- tetragonal ordered Cd0.5Hg0.5Se (P-4m2): MACE-MPA-0 (machine-learned potential) Debye temperature (elastic) 151.9 K